{"formula": "MnF4", "sg": "Cmce, #64", "xc": "r2SCAN+U+rVV10", "electron mass (along c) [m_e]": 1.7, "electron mass (along a) [m_e]": 1.7}